1. manganese chromium iron oxide (Mn$_2$Cr$_3$FeO$_8$) (R$\bar{3}$m), neutral Cr vacancy (V$_{Cr}$), supercell size: 28 atoms: HSE calculated largest spacing between adjacent energy levels near the Fermi level 0.579 eV, calculated E$_{LUMO}$ − E$_{HOMO}$ 0.033 eV, net μ$_{spin}$ per cell 2 Bohr magnetons, maximum atom-resolved spin moment 4.196 Bohr magnetons
2. Mg4SnSb (P4/mmm), (101) surface, 15.7 Å film: HSE density of states within about 0.2 eV of the Fermi energy 0.380 states/eV per atom
3. barium indium tin hydride (BaInSnH) (P3m1): HSE cell volume per atom 27 A^3/atom
4. Rh2NiInB (P4/mmm), neutral antisite indium on the rhodium sublattice (InRh), 30 atoms per supercell: HSE12 density of states within about 0.4 eV of the Fermi energy 0.270 states/eV per atom
5. TiTaMo$_2$Co$_{12}$ intermetallic (P$\bar{6}$m2), neutral Ta on the Mo site (Ta$_{Mo}$), 48-atom supercell, elemental reference states: r²SCAN E$_f$ -0.8 eV
6. CuAsSe2 (Pnma), sheet, 2 layers: r2SCAN+rVV10 ionization potential 4.7 eV
7. Rb2CaBr4 (C2/m), (010) surface, 10.8 Å film: LDA electron affinity χ 2.7 eV
8. rock salt SnTe, Ni on the Sn site (Ni$_{Sn}$), sublattice concentration 1/16: AM05 energy of substitution 1.3 eV
9. AgAlTe2 (I-42d), P substituting for Te, 1 in 16: r²SCAN lattice parameter a 6.337 angstrom, c-axis lattice parameter 11.96 angstrom, doped-site bond distance d$_{avg}$, averaged over the 4 nearest neighbours 2.385 angstrom, relative change in mean atomic volume -2.343 %
10. Rh$_4$Co intermetallic (C2/m): PBEsol+DMFT largest long-lived d-shell local moment in the paramagnetic state 0.916 Bohr magnetons, max. d-shell μ$_{inst}$ 1.728 Bohr magnetons, quasiparticle mass enhancement 1/Z 1.673
11. Ca$_2$Au$_2$Zn intermetallic (P4/mbm), (100)-oriented surface, thickness t = 11.0 Å: sX-LDA E$_{vac}$ − E$_F$ 3.0 eV
12. Sn2Ge2S3Se5 (P3m1), Bi substituting for Sn (next to 6 Se), 1 in 6: r²SCAN (remark: doubtful: it includes the strain energy of another functional's geometry) energy of substitution 1.3 eV
13. Ta2PdS6 (C2/m), W substituting for Ta, 1 in 6: vdW-DF-cx density of states within about 0.4 eV of the Fermi energy 0.174 states/eV per atom
14. As1 Cu3 S4 (I$\bar{4}$2m), Bi on the S site (Bi$_{S}$), sublattice concentration 1/16: r²SCAN energy of substitution 1.7 eV
15. titanium tantalum niobium carbide (TiTa$_3$Nb$_2$C$_3$) (P3m1), neutral C vacancy (V$_{C}$) (site 1 of 3), supercell size: 36 atoms: r²SCAN mean radial shift ⟨Δr⟩ of the defect's first neighbours (negative if inward) 0.025 angstrom, largest atomic shift in the host crystal 0.029 angstrom
16. 1T-SnSe2 (P-3m1), Zr substituting for Sn, 1 in 9: DD-r2SCANH calculated largest spacing between adjacent energy levels near the Fermi level 1.290 eV, calculated E$_{LUMO}$ − E$_{HOMO}$ 1.290 eV [measured: SnSe2 (P-3m1): band gap = 1.03 eV (n-type)]